Q: What does MACE-MPA-0 (machine-learned potential) give for a neutral Ca-on-Sc antisite defect in Ca1 Pt4 Sc1 (space group F$\bar{4}$3m) (24-atom supercell, referenced to the pure elements)?
A: The formation energy E$_f$ is -0.3 eV.

Task: estimate the PBE result for a neutral vacancy on the P sublattice (site 1 of 4) in ordered AlP$_{0.8}$As$_{0.2}$ (space group R3m) (30-atom supercell, referenced to the pure elements).
Answer: formation energy E$_f$ 4.1 eV

Q: What does PBEsol give for a neutral Hf interstitial in monoclinic HfO2 (space group P21/c) (24-atom cell, O-rich) (remark: doubtful: it includes the strain energy of another functional's geometry)?
A: The formation energy E$_f$ is 16.1 eV.

Task: estimate the r2SCAN result for a neutral Si-on-C antisite defect (site 4 of 5) in C5 Hf2 Si3 (space group P3m1) (30-atom supercell, referenced to the pure elements).
Answer: formation energy E$_f$ 2.0 eV